DFT results

Calculations on hydrolytic Sn–N bond scission by H2O in aqueous solution (oxidised tin nitride surface modelled as a Sn(OH)3-NHSn(OH)3 cluster) (microsolvated by 3 additional waters, hydrolysis in pure water) with r2SCAN-D4/SMD//B3LYP-D4 (remark: this method missed its lab check; the change with temperature is unreliable; the metal has fewer neighbors than in many solids, so may react far more easily than its film; the metal may hold too few waters; ωB97M-V's barriers on metals are below measured ones; forms with a further bridge, which can be much lower, were left out) yield a per-bond log10 TST rate (rate in s⁻¹) in water alone at T = 80 °C of 4.7 and a per-bond log10 TST rate (rate in s⁻¹) in water alone at T = 160 °C of 6.3.
With LC-ωPBE-D3(BJ)/SMD//B3LYP-D4, we obtain for the aqueous oxidation of the Si-Si bond of Si(SiH3)2(OH)-SiH3 (a cluster model of silicon) by peracetic acid with HF (3 further explicit waters, etchant at 1 mol/L, its parts already together, multistep oxidation) (remark: this method missed its lab check; the change with temperature is unreliable) a log10 of the per-bond transition state theory rate in s⁻¹ at 80 °C with 1 M preformed etchant complex of -3.9.
Calculations on the aqueous cleavage of the B-O bond of [B(OH)F2-OSiH3]⁻ (a cluster model of borosilicate glass) by F⁻ (1 M etchant, +3 explicit H2O, dissociative route) with PBE0-D3(BJ)/SMD//B3LYP-D4 (remark: this method missed its lab check; the change with temperature is unreliable; continuum solvation is poor at so high a charge) yield a base-10 logarithm of the per-bond Eyring rate in s⁻¹ at 80 °C and an etchant concentration of 1 mol L⁻¹ of -6.6.
With PBE0-D3(BJ)/SMD//B3LYP-D4, we obtain for the breaking of the Ge-Si bond in a cluster model of SiGe, GeH3-SiH3, on reaction with HF in the aqueous phase (3 extra explicit H2O, [etchant] = 1 M, direct route, no adduct) (remark: this method missed its lab check; the change with temperature is unreliable; ωB97M-V's barriers for Ge and SiGe are far above those from measured etch rates) a base-10 logarithm of the per-bond Eyring rate in s⁻¹ at 80 °C and an etchant concentration of 1 mol L⁻¹ of -13.1.
Calculations on H3O⁺-assisted hydrolytic Si–C bond rupture in aqueous medium (Si(OH)F2-CH2SiH3 cluster for SiC or SiCO) (3 added explicit waters, c(etchant) = 1 mol/L, along the associative path) with LC-ωPBE-D3(BJ)/SMD//B3LYP-D4 (remark: this method missed its lab check; the change with temperature is unreliable; probably too high, as the hydronium must stay beside the bond) yield a base-10 logarithm of the per-bond Eyring rate in s⁻¹ at 80 °C and an etchant concentration of 1 mol L⁻¹ of -16.6 and a base-10 logarithm of the per-bond Eyring rate in s⁻¹ at 160 °C and an etchant concentration of 1 mol L⁻¹ of -13.2.
With ωB97M-V/C-PCM//B3LYP-D4, we obtain for Ge-H bond oxidation by H2O2 in water (SiGe cluster model GeH(SiH3)(OH)-H) (one-step oxidation pathway at c_etchant = 1 M, model with 3 additional explicit H₂O) (remark: this method missed its lab check; the change with temperature is unreliable; B3LYP-D4 and ωB97M-V disagree, so the saddle may be misplaced; probably too high, as this functional overestimates saddles with a long O-O bond; ωB97M-V's barriers for Ge and SiGe are far above those from measured etch rates) a base-10 logarithm of the per-bond Eyring rate in s⁻¹ at 80 °C and an etchant concentration of 1 mol L⁻¹ of -12.6.
Calculations on the aqueous cleavage of the Si-O bond of SiF2-O in the ring SiF2O(SiH2O) (a cluster model of strained SiO2) by OH⁻ (3 further explicit waters, etchant at 1 mol/L, associative path) with LC-ωPBE-D3(BJ)/SMD//B3LYP-D4 (remark: this method missed its lab check; the change with temperature is unreliable; rough, as its top isn't a saddle) yield a base-10 logarithm of the per-bond Eyring rate in s⁻¹ at 80 °C and an etchant concentration of 1 mol L⁻¹ of 5.8.
Calculations on the reaction in which OH⁻ cleaves the Ti–N bond of Ti(OH)3-NHTi(OH)3, a model fragment of an oxidised titanium nitride surface, in an aqueous medium (3 more waters included explicitly, 1 mol dm⁻³ etchant, proceeds by hydrolysis) with LC-ωPBE-D3(BJ)/SMD//B3LYP-D4 (remark: this method missed its lab check; the change with temperature is unreliable; the metal has fewer neighbors than in many solids, so may react far more easily than its film; the metal may hold too few waters; ωB97M-V's barriers on metals are below measured ones; forms with a further bridge, which can be much lower, were left out) yield a base-10 logarithm of the per-bond Eyring rate in s⁻¹ at 80 °C and an etchant concentration of 1 mol L⁻¹ of 10.3.
With r2SCAN-D4/SMD//B3LYP-D4, we obtain for the oxidation by H2O2 in water of the Si–Ge bond in SiGe under native oxide (modeled as a Si(OSiH3)2(GeH3)-GeH3 cluster) (microsolvated by 3 additional H2O, c(etchant) = 1 mol/L, oxidation in multiple steps) (remark: this method missed its lab check; the change with temperature is unreliable; ωB97M-V's barriers for Ge and SiGe are far above those from measured etch rates) a base-10 logarithm of the per-bond Eyring rate in s⁻¹ at 80 °C and an etchant concentration of 1 mol L⁻¹ of 2.4.
With ωB97M-V/C-PCM//B3LYP-D4, we obtain for the aqueous cleavage of the Si-H bond of Si(SiH3)3-H (a cluster model of silicon) by HF with H3O⁺ (3 further explicit waters, etchant at 1 mol/L, its parts already together, direct path with no adduct) (remark: this method missed its lab check; the change with temperature is unreliable) a log10 of the per-bond transition state theory rate in s⁻¹ at 80 °C with 1 M preformed etchant complex of -7.7.
With PBE0-D3(BJ)/SMD//B3LYP-D4, we obtain for F⁻-induced Ge–Si bond scission in the SiGe model cluster Ge(OH)2F-SiH3 in water (3 added explicit waters, c(etchant) = 1 mol/L, along the associative path) (remark: this method missed its lab check; the change with temperature is unreliable; B3LYP-D4 and ωB97M-V disagree, so the saddle may be misplaced; ωB97M-V's barriers for Ge and SiGe are far above those from measured etch rates) a base-10 logarithm of the per-bond Eyring rate in s⁻¹ at 80 °C and an etchant concentration of 1 mol L⁻¹ of -11.2.
Calculations on Ge-Ge bond cleavage by F⁻ in the germanium cluster model Ge(GeH3)F2-GeH3 in water (3 added explicit waters, c(etchant) = 1 mol/L, along the associative path) with PBE0-D3(BJ)/SMD//B3LYP-D4 (remark: this method missed its lab check; the change with temperature is unreliable; B3LYP-D4 and ωB97M-V disagree, so the saddle may be misplaced; ωB97M-V's barriers for Ge and SiGe are far above those from measured etch rates) yield a base-10 logarithm of the per-bond Eyring rate in s⁻¹ at 80 °C and an etchant concentration of 1 mol L⁻¹ of -8.4.